DFT results

compound  space group  system  theory  remark  result
CoPt2Cu  -  thin (110)-oriented layer, thickness: approx. 8 Å  vdW-DF2  -  magnetic moment 0.63 μ_B/atom
Ag10In3SnSb2  Pm  neutral In vacancy (next to 12 Ag), 32-atom cell  PBEsol  doubtful: a label or description may not fit the structure that was computed  density of states within about 0.4 eV of the Fermi energy 0.328 states/eV per atom
CaGa2SiN4(100) surface  I-42m  9.8 Å slab  LDA  -  electron affinity 5.08 eV
CoPTe(001) surface  P213  11.5 Å slab  WC  doubtful: it includes the strain energy of another functional's geometry  surface energy γ 1.02 J/m2
SrRuTeO6  P312  nitrogen atom occupying an oxygen lattice site, sublattice concentration 1/18  HSE06  -  computed maximum gap around the Fermi energy 1.734 eV; computed energy of the lowest unoccupied state relative to the highest occupied state 1.734 eV; total spin moment per cell 5 Bohr magnetons; maximum site-projected spin moment 1.331 Bohr magnetons
PdNi7  R-3m  -  PET-OMat-S (machine-learned potential)  -  E_f 0.05 eV/atom
Ti5RuFe4  P4/mmm  niobium atom occupying a titanium lattice site (site 1 of 3), sublattice concentration 1/20  PBEsol  doubtful  density of states within about 0.4 eV of the Fermi energy 0.557 states/eV per atom
Ca6Zn5Sn  Immm  neutral Ca vacancy (next to 6 Ca, 2 Sn and 6 Zn), 24-atom cell, from the pure elements  PET-MAD-S 1.6 (machine-learned potential)  -  defect formation energy 1.61 eV